We ran r2SCAN on tetragonal YTa₂Rh₃ intermetallic [P4/mmm, #123] and found that its N(E) within ~0.2 eV of E_F is 0.905 states/eV per atom.
We ran mBEEF on Ti4GaSiC2 [P-6m2] and found that its N(E) within ~0.2 eV of E_F is 0.348 states/eV per atom.
When rhombohedral Pt₂Co₃ intermetallic [R3̄m, #166] is calculated with PBEsol, the N(E) within ~0.2 eV of E_F is 0.974 states/eV per atom, the spin polarisation of the electronic states near the Fermi level is -63.07 %, the Hill-averaged shear modulus G_H is 123.1 GPa, the E_VRH is 317.5 GPa, the C11 is 460.6 GPa and the C12 is 170.1 GPa.
When orthorhombic ordered MoSi₀.₅Ge₀.₅ [Cmmm, #65] (in the unit cell of Ti₂SiGe) is calculated with PBEsol, the N(E) within ~0.2 eV of E_F is 0.917 states/eV per atom and the average v_F is 4.499 10⁵ m/s.
When monoclinic AgMgO₆Se₂ [C2/m, #12] (uniaxial strain ε = +1.2% along [100]) is calculated with SCAN, the N(E) within ~0.2 eV of E_F is 0.234 states/eV per atom.
When trigonal Ti₃Zn₂Ga intermetallic [P3̄m1, #164] is calculated with r2SCAN, the N(E) within ~0.2 eV of E_F is 0.806 states/eV per atom, the unscreened plasma energy averaged over polarisation directions is 2.954 eV, the ħω_p,ab is 2.892 eV, the ħω_p,c is 3.075 eV, the orientationally averaged ρλ figure of merit is 15.17 10⁻¹⁶ Ω m² and the in-plane ρ_0 × λ (⊥ c) is 15.74 10⁻¹⁶ Ω m².
When WCr2 [Fd-3m] is calculated with MGGAC, the N(E) within ~0.2 eV of E_F is 1.288 states/eV per atom.
We ran SCAN on orthorhombic TaNbNi intermetallic [Ima2, #46] and found that its N(E) within ~0.2 eV of E_F is 1.008 states/eV per atom.
We ran HSE06 on tetragonal Sc₃TiIn₄ intermetallic [I4/mmm, #139] and found that its N(E) within ~0.2 eV of E_F is 0.286 states/eV per atom, its spin polarisation of the electronic states near the Fermi level is 45.22 % and its maximum local spin moment is 1.550 μB.
We ran PBEsol on tetragonal LaTi₂In₃ intermetallic [P4/mmm, #123] (in the unit cell of LaSc₂In₃) and found that its N(E) within ~0.2 eV of E_F is 1.122 states/eV per atom, its spin polarisation of the electronic states near the Fermi level is -22.28 % and its maximum local spin moment is 0.548 μB.
We ran SCAN on trigonal ordered Ge₀.₇₅Sn₀.₂₅ [P3m1, #156] and found that its N(E) within ~0.2 eV of E_F is 0.163 states/eV per atom.
When hexagonal yttrium silver arsenide YAgAs [P6̄m2, #187] (in the unit cell of YPdAs) is calculated with LDA, the N(E) within ~0.2 eV of E_F is 0.519 states/eV per atom and the average v_F is 4.674 10⁵ m/s.
We ran SCAN on tetragonal NbIr intermetallic [P4/mmm, #123] (uniaxial strain ε = -1.5% along [100]) and found that its N(E) within ~0.2 eV of E_F is 0.773 states/eV per atom and its average v_F is 6.399 10⁵ m/s.
When SrZn2SiAs [I4mm] is calculated with r²SCAN+rVV10, the N(E) within ~0.2 eV of E_F is 0.363 states/eV per atom.
When orthorhombic NS₃Y₄ [Cmmm, #65] is calculated with LDA, the N(E) within ~0.2 eV of E_F is 0.315 states/eV per atom.
When hexagonal GeInN₂V₄ [P6̄m2, #187] is calculated with HSE06, the N(E) within ~0.2 eV of E_F is 0.497 states/eV per atom.
We ran HSE06 on trigonal Ag₃InAl₆ intermetallic [P3̄m1, #164] (remark: doubtful) and found that its N(E) within ~0.2 eV of E_F is 0.312 states/eV per atom.
When orthorhombic Ca₂GePd₄Sb₂Si [Amm2, #38] is calculated with vdW-DF-cx, the N(E) within ~0.2 eV of E_F is 0.446 states/eV per atom.
We ran HSE06 on trigonal MgZr intermetallic [P3̄m1, #164] and found that its N(E) within ~0.2 eV of E_F is 0.498 states/eV per atom.
When trigonal Pd₂In₃ intermetallic [P3̄m1, #164] (uniaxial strain ε = +2.4% along [0001]) is calculated with PBEsol, the N(E) within ~0.2 eV of E_F is 0.289 states/eV per atom and the tension-positive uniaxial stress is 3.144 GPa.
We ran PBEsol on hexagonal Fe₃Sn (uniaxial strain ε = +1% along [11̄00]) and found that its N(E) within ~0.2 eV of E_F is 0.649 states/eV per atom, its spin polarisation of the electronic states near the Fermi level is -5.91 %, its maximum local spin moment is 2.254 μB, its strain energy is 0.620 meV per atom and its tension-positive uniaxial stress is 1.424 GPa. Measurements on unstrained Fe3Sn (D0_19, P63/mmc) find an ordered moment of 2.27 μB (for Fe, 77 K).
When monoclinic barium arsenide BaAs₃ [C2/m, #12] is calculated with vdW-DF3-opt2, the N(E) within ~0.2 eV of E_F is 0.126 states/eV per atom.
We ran HSE03 on orthorhombic HfAu₄Al intermetallic [Cmmm, #65] and found that its N(E) within ~0.2 eV of E_F is 0.133 states/eV per atom.
We ran SCAN+rVV10 on trigonal barium disilicide [P3̄m1, #164] (-2.25% (112̄0) biaxial strain) and found that its N(E) within ~0.2 eV of E_F is 0.308 states/eV per atom and its average v_F is 5.764 10⁵ m/s.
When tetragonal AgCuAl intermetallic [I4mm, #107] is calculated with LDA, the N(E) within ~0.2 eV of E_F is 0.219 states/eV per atom and the average v_F is 11.14 10⁵ m/s.
When hexagonal MnSe₂ (manganese diselenide) [P6₃/mmc, #194] (in the unit cell of VSe₂) is calculated with BEEF-vdW, the N(E) within ~0.2 eV of E_F is 0.828 states/eV per atom, the spin polarisation of the electronic states near the Fermi level is -35.43 % and the maximum local spin moment is 2.717 μB. Experimentally, unstrained MnSe2 (cubic, Pa-3) has an ordered moment of 5 μB (for Mn, 4.2 K).
When tetragonal VPd₂Ag intermetallic [P4/mmm, #123] is calculated with LDA, the N(E) within ~0.2 eV of E_F is 0.904 states/eV per atom and the average v_F is 3.565 10⁵ m/s.
When tetragonal AgGaAl₅ intermetallic [P4/mmm, #123] is calculated with rev-vdW-DF2 (remark: doubtful), the N(E) within ~0.2 eV of E_F is 0.379 states/eV per atom.
When tetragonal V₈Rh intermetallic [I4/mmm, #139] (uniaxial strain ε = +2.4% along [001]) is calculated with MS-PBEl, the N(E) within ~0.2 eV of E_F is 1.087 states/eV per atom.
We ran HISS on cubic TiCu₂Al intermetallic [F4̄3m, #216] and found that its N(E) within ~0.2 eV of E_F is 0.423 states/eV per atom and its average v_F is 4.832 10⁵ m/s.
We ran HISS on tetragonal Ti₂Bi intermetallic [I4/mmm, #139] (+2% (100) biaxial strain) (remark: doubtful: the cells may be in different spin or electronic states, so their differences needn't come from the stated change) and found that its N(E) within ~0.2 eV of E_F is 0.512 states/eV per atom and its strain energy is 4.864 meV per atom.
When tetragonal ZrV₃Ru₄ intermetallic [P4/mmm, #123] is calculated with PBEsol, the N(E) within ~0.2 eV of E_F is 1.162 states/eV per atom, the spin polarisation of the electronic states near the Fermi level is 28.74 %, the Hill-averaged shear modulus G_H is 69.00 GPa, the E_VRH is 188.6 GPa, the C11 is 334.8 GPa and the C12 is 181.8 GPa.